{"compound": "Ca6Ga2Al", "space_group": "Immm, #71", "method": "r2SCAN", "Js [T]": 0.016, "spin polarization at the Fermi level [%]": 28}
{"compound": "EuGaTeO6", "space_group": "P312, #149", "method": "r2SCAN", "Js [T]": 0.61}
{"compound": "BiCr2TiO8", "space_group": "Cmmm", "method": "r²SCAN+U", "Js [T]": 0.45, "spin polarization at the Fermi level [%]": 100}
{"compound": "BaY3Ru", "space_group": "Pmma, #51", "method": "r2SCAN", "Js [T]": 0.040, "spin polarization at the Fermi level [%]": 30}
{"compound": "K3PbPu3S8", "space_group": "R-3m, #166", "method": "r²SCAN+rVV10", "Js [T]": 0.13, "spin polarization at the Fermi level [%]": 17}
{"compound": "BaLa2In2", "space_group": "P4/mbm, #127", "method": "r2SCAN", "Js [T]": 0.024, "spin polarization at the Fermi level [%]": 16}
{"compound": "K3RaI4", "space_group": "P63/mmc, #194", "method": "r²SCAN+rVV10", "Js [T]": 0.033, "spin polarization at the Fermi level [%]": 22}
{"compound": "MnRhCuSn", "space_group": "F-43m, #216", "method": "r2SCAN", "Js [T]": 0.80, "spin polarization at the Fermi level [%]": -10}
{"compound": "Tl2Cu3RhF12", "space_group": "C2/m, #12", "method": "r2SCAN", "Js [T]": 0.083, "spin polarization at the Fermi level [%]": -20}
{"compound": "CsRb2U2O7", "space_group": "Cmcm, #63", "method": "r²SCAN+U", "Js [T]": 0.053}
{"compound": "CsGaNpBr6", "space_group": "P312, #149", "method": "r²SCAN+rVV10", "Js [T]": 0.095}
{"compound": "Na2EuZnSb2", "space_group": "Pmc21", "method": "r²SCAN+rVV10", "Js [T]": 0.51, "spin polarization at the Fermi level [%]": 75}
{"compound": "Hg2V3Br8", "space_group": "C2/m", "method": "r²SCAN+U+rVV10", "Js [T]": 0.19, "spin polarization at the Fermi level [%]": 80}
{"compound": "CaVMoO6", "space_group": "Cc, #9", "method": "r²SCAN+U", "Js [T]": 0.10}
{"compound": "TaP2O7", "space_group": "P21, #4", "method": "r2SCAN", "Js [T]": 0.083}
{"compound": "Mn6Si5", "space_group": "Ibam, #72", "method": "r2SCAN", "Js [T]": 1.29, "spin polarization at the Fermi level [%]": -18}